{"compound": "Cu₃MnSe₄", "space_group": "P4̄3m", "method": "r²SCAN", "mean on site force constant (Cu) [N/m]": 85, "mean on site force constant (Mn) [N/m]": 178, "mean on site force constant (Se) [N/m]": 119}
{"compound": "tellurantimony (Sb₂Te₃)", "method": "r2SCAN+rVV10", "mean on site force constant (Sb) [N/m]": 65, "mean on site force constant (Te) [N/m]": 66}
{"compound": "SrPd₂Ge₂", "space_group": "I4/mmm", "method": "r²SCAN", "mean on site force constant (Sr) [N/m]": 68, "mean on site force constant (Pd) [N/m]": 83, "mean on site force constant (Ge) [N/m]": 111}
{"compound": "GaAl₂VO₆", "space_group": "R3", "method": "r2SCAN+U", "mean on site force constant (Ga) [N/m]": 287, "mean on site force constant (Al) [N/m]": 299, "mean on site force constant (V) [N/m]": 354, "mean on site force constant (O) [N/m]": 258}
{"compound": "K2NiF4-type SrLaCoO₄", "space_group": "I4mm", "method": "r2SCAN+U", "mean on site force constant (Sr) [N/m]": 139, "mean on site force constant (La) [N/m]": 203, "mean on site force constant (Co) [N/m]": 406, "mean on site force constant (O) [N/m]": 164}
{"compound": "Heusler LuPd2In", "space_group": "Fm-3m", "method": "r²SCAN", "mean on site force constant (Lu) [N/m]": 120, "mean on site force constant (Pd) [N/m]": 60, "mean on site force constant (In) [N/m]": 101}
{"compound": "K₄CoO₄", "space_group": "P4₂/nmc", "method": "r2SCAN+U", "mean on site force constant (K) [N/m]": 47, "mean on site force constant (Co) [N/m]": 429, "mean on site force constant (O) [N/m]": 140}
{"compound": "As₂OS₂", "space_group": "P1", "method": "r2SCAN+rVV10", "mean on site force constant (As) [N/m]": 225, "mean on site force constant (O) [N/m]": 229, "mean on site force constant (S) [N/m]": 120}
{"compound": "Tb₇MnBr₁₂", "space_group": "R3̄", "method": "r2SCAN+rVV10", "mean on site force constant (Tb) [N/m]": 123, "mean on site force constant (Mn) [N/m]": 139, "mean on site force constant (Br) [N/m]": 57}
{"compound": "La3Pt4Zn4", "space_group": "Immm", "method": "r²SCAN", "mean on site force constant (La) [N/m]": 84, "mean on site force constant (Pt) [N/m]": 88, "mean on site force constant (Zn) [N/m]": 82}
{"compound": "YAgHfS₄", "space_group": "Imma", "method": "r²SCAN", "mean on site force constant (Ag) [N/m]": 44, "mean on site force constant (Y) [N/m]": 143, "mean on site force constant (Hf) [N/m]": 166, "mean on site force constant (S) [N/m]": 124}
{"compound": "NaAlSi3O8", "space_group": "P-1", "method": "r²SCAN", "mean on site force constant (Na) [N/m]": 39, "mean on site force constant (Al) [N/m]": 479, "mean on site force constant (Si) [N/m]": 784, "mean on site force constant (O) [N/m]": 381}
{"compound": "Gd₃MnGaS₇", "space_group": "P6₃", "method": "r²SCAN", "mean on site force constant (Gd) [N/m]": 113, "mean on site force constant (Mn) [N/m]": 82, "mean on site force constant (Ga) [N/m]": 194, "mean on site force constant (S) [N/m]": 118}
{"compound": "CaFe2O4-type CaGa₂O₄", "method": "r²SCAN", "mean on site force constant (Ca) [N/m]": 169, "mean on site force constant (Ga) [N/m]": 263, "mean on site force constant (O) [N/m]": 207}
{"compound": "Rb3AuGe4", "space_group": "Pmmn", "method": "r²SCAN", "mean on site force constant (Rb) [N/m]": 23, "mean on site force constant (Au) [N/m]": 81, "mean on site force constant (Ge) [N/m]": 106}
{"compound": "POF", "space_group": "P21", "method": "r2SCAN+rVV10", "mean on site force constant (P) [N/m]": 499, "mean on site force constant (O) [N/m]": 301, "mean on site force constant (F) [N/m]": 196}